Calculated properties

CaPtInSn in Amm2
functional: r²SCAN
bulk modulus B: 77 GPa

Ca₂MgZn₄Si₃ in P4̄m2
functional: r²SCAN
mean Bader effective charge Q_B of Ca: 1.39 e
mean Bader effective charge Q_B of Mg: 1.50 e
mean Bader effective charge Q_B of Zn: -0.36 e
mean Bader effective charge Q_B of Si: -0.95 e